## ScGe2SbS5, two-dimensional crystal, uniaxially strained by +1% along a shortest lattice vector
PBE results
remark: doubtful
electron affinity: 5.54 eV

## SnZnS2 [P4mm, tetragonal], 2 GPa
PBE+D3 results
remark: doubtful
density of states within about 0.4 eV of the Fermi level: 0.202 states/eV per atom

## TiMoN2 [Pmm2, orthorhombic], +2% biaxial strain parallel to (100)
r2SCAN results
remark: doubtful
density of states within about 0.2 eV of the Fermi level: 0.063 states/eV per atom

## cubic Rb2PtI6
r2SCAN results
remark: doubtful
hole mass (harmonic mean over directions): 0.844 m_e